| Formula | Symmetry | System | Theory | Remark | Result |
|---|---|---|---|---|---|
| InTe | P-6m2 | sheet, thickness of 2 layers | PBE+D3(BJ) | - | hole mass (harmonic mean over directions) 1.343 m_e |
| Li2LuBiS4 | C2/m | - | PW91 | - | hole mass (harmonic mean over directions) 0.827 m_e |
| Cs2HfS3 | P21/m | - | PBEsol | doubtful | hole mass (harmonic mean over directions) 0.853 m_e |
| ordered Ge0.5Sn0.5HfO4 | P-4m2 | - | PBEsol | doubtful | hole mass (harmonic mean over directions) 3.810 m_e |
| PdPt3S4 | Fmmm | - | r²SCAN+rVV10 | - | hole mass (harmonic mean over directions) 0.450 m_e; energy of mixing from PtS and PdS in the P42/mmc structure -0.832 meV/atom |
| Ca3MgSe4 | Pm-3m | - | PBEsol | - | hole mass (harmonic mean over directions) 0.325 m_e; shear modulus (Hill average) 35.54 GPa; Young's modulus (Hill average) 87.52 GPa; highest zone-centre vibration of the computed cell 218.3 cm⁻¹; energy of mixing from MgSe and CaSe in the Fm-3m structure 39.28 meV/atom; Poisson's ratio (Hill average) 0.231 |
| ScAgP2S6 | P-31c | sheet, 2 layers | r²SCAN | doubtful | hole mass (harmonic mean over directions) 2.583 m_e |
| ZrSiC2 | P63mc | - | PBE | - | hole mass (harmonic mean over directions) 0.755 m_e |
| YInO3 | Pm | - | r²SCAN | doubtful | hole mass (harmonic mean over directions) 1.616 m_e |
| ordered Sn0.25Si0.75O2 | P2 | - | PBEsol | - | hole mass (harmonic mean over directions) 1.296 m_e; energy of mixing from SnO2 and SiO2 in the Pbcn structure 77.33 meV/atom |
| ScGe2SbS5 | P3m1 | - | r²SCAN+rVV10 | - | hole mass (harmonic mean over directions) 1.212 m_e |
| Ge2CO2 | I-4m2 | sheet, thickness of 5 layers | PBEsol+D3(BJ) | doubtful | hole mass (harmonic mean over directions) 0.552 m_e |